DFT results

Compound & Symmetry & Theory & Result \\
\hline
MgHgSi2P4 & No. 82 & hybrid DFT (HSE06) & theoretical band gap 2.2 eV \\
Bi2SSeTe & No. 11 & vdW-DF2 & volume 35 Å³/atom \\